DFT results

Pt-Ru-Ga-Al compound PtRu$_2$GaAl$_2$ in Cmmm; DFT-PBEsol (remark: doubtful: it includes the strain energy of another functional's geometry); heat of formation -0.72 eV atom⁻¹
In$_2$GaSb$_3$Te$_9$, 2D sheet; DFT (LDA); heat of formation -0.11 eV atom⁻¹